With r2SCAN+rVV10, we obtain for the reaction O-[C4H12NSi]* + Hf(OiPr)4 → O-Hf(OiPr)3* + [C4H12NSi]OiPr (Hf(OiPr)4 = tetraisopropoxohafnium) at a full inhibitor layer of bis(dimethylamino)dimethylsilane (bound by SiMe2(NMe2)2 + H* → SiC4H12N* + C2H7N; 2.1 per nm²), less one molecule per cell, on a-SiO₂ with an OH site density of 4.1 sites/nm² (surface cell area 1.45 nm²) (remark: not checked against measurements; an unconfirmed saddle; one patch of a glass that a learned potential made; the reference layer relaxed to a lower form; the slab has a lower form) a transition-state energy (relative to the separated reactants) of 0.38 eV.